r2SCAN run on monoclinic ordered Pd₂NiSi₃.₅Ge₀.₅ (Cm, no. 8) (remark: doubtful: the cells may differ in a second way, such as a distortion that only some of them made, so their differences needn't come from the stated change) finished: mixing enthalpy with respect to R-3m Pd₂NiGe₄ and R-3m Pd₂NiSi₄ = 3.326 meV per atom
LDA run on triclinic ordered Mg₀.₂₅Hg₀.₂₅Zn₀.₅Te₀.₅Se₀.₅ (P1, no. 1) finished: volume per atom = 27.1 Å³/atom
PBEsol run on monoclinic SrPbZr₃O₈ (Cm, no. 8) finished: volume per atom = 15.3 Å³/atom
PET-OMat-S (machine-learned potential) run on tetragonal silver antimony ditelluride (AgSbTe₂) (I4₁/amd, no. 141), germanium substituting for antimony (GeSb), 1 of 8 replaced (remark: doubtful) finished: ΔE_sub = 0.08 eV
r²SCAN+SOC run on tetragonal V₄Pd₅ (I4/mmm, no. 139) (remark: doubtful: it includes the strain energy of another functional's geometry) finished: ΔHf = -0.18 eV atom⁻¹
r²SCAN+D3(BJ) run on NbPtS4 (P-3m1), Sb substituting for S (next to 3 Nb), 1 in 16 finished: a = 3.473 Å, length of lattice vector c = 11.18 Å, average nearest-neighbor distance at the 3-coordinate dopant site = 2.851 Å, atomic volume change ΔΩ/Ω0 = 0.934 %
r2SCAN run on tetragonal Cs₂MgI₄ (I4/mmm, no. 139) finished: hole eff. mass (directional harmonic avg.) = 0.936 m_e
r2SCAN run on monoclinic Hf₂Te (C2/m, no. 12), (100) facet, 7.5 Å thick film finished: average nearest-neighbor distance ⟨dNN⟩ = 2.921 Å, vertical distance between the film's topmost and bottommost nuclei = 5.156 Å, closest atom–atom distance = 2.883 Å
HSE06 run on monoclinic Ir₂Ga₉ (Pc, no. 7), silicon substituting for gallium (SiGa) (site 4 of 9), 1 of 36 replaced finished: density of states N(E) averaged over approximately EF ± 0.4 eV = 0.172 states/eV per atom
HSE12s run on monoclinic NiTi (P2₁/m, no. 11), (001) facet, 4.6 Å thick film finished: calculated bandgap = 0.00 eV [experiment: bulk NiTi (martensite, P21/m): band gap 0 eV (metallic, no gap)]
vdW-DF-cx run on Li4Ta7Nb5O32 (P1) finished: volume per atom = 11.4 Å³/atom
HSE06 run on triclinic In₂Ga₅Sb₇ (P1, no. 1), neutral antisite gallium on the indium sublattice (GaIn) (site 1 of 2), supercell size: 28 atoms finished: calculated largest gap near EF = 0.473 eV, calculated highest occupied to lowest unoccupied eigenvalue gap = 0.473 eV